Computed values

Within PBEsol, YbPt5 (Cm, No. 8) (+2% (001) biaxial strain) (remark: doubtful) is found to have an energy relative to the unstrained cell of 13.39 meV/atom.
MoZn (I4/mmm) (-2% biaxial strain in the (100) plane) was studied in PBEsol, where its calculated band gap equals 0.0 eV.
Ga2Al2PSb3 (C2, No. 5) (constrained to the Ga2Al2AsSb3 lattice) was studied in HSE06, where its calculated smallest direct gap equals 1.368 eV.
Within WC, Hf2Ti2Al3 (P6/mmm, No. 191) is found to have a density of states within about 0.2 eV of the Fermi level of 0.513 states/eV per atom.
Within r2SCAN+D3(BJ), C10H14O4Pt (P-1) (-0.8% biaxial strain in the (001) plane) is found to have a mean electron effective mass of 2.46 m_e.
Within PBEsol+SOC, TaCo3B2 (P6/mmm, No. 191) is found to have a density of states within about 0.2 eV of the Fermi level of 0.503 states/eV per atom.
Si2GeSn (Pmm2, No. 25) (+3% (001) biaxial strain) was studied in B3PW91, where its calculated smallest direct gap equals 1.291 eV.
C10H10Br6IN2P (C2/m, No. 12) was studied in r2SCAN+D3(BJ), where its volume equals 16 Å³/atom.
Nb4W5 (P-3m1, No. 164) was studied in HSE06, where its density of states within about 0.2 eV of the Fermi level equals 0.500 states/eV per atom.
Within r2SCAN+D3(BJ), C7H9NO2S (P1, No. 1) (at 2 GPa) is found to have a longest distance from N to its first shell of neighbours of 1.020 Å and a change in volume of -9.887 %.
Within SevenNet-0 (machine-learned potential), NaVS2 (R3m, No. 160) (+2% uniaxial strain parallel to [11-20]) (remark: not the ground state) is found to have an energy relative to the unstrained cell of 1.116 meV/atom and a uniaxial stress, positive in tension of 0.994 GPa.
Within r2SCAN, ZrPd2In (P4/mmm, No. 123) is found to have a calculated band gap of 0.0 eV. In experiments on ZrPd2In (Heusler, Fm-3m), the band gap is 0 eV (a metal, no gap).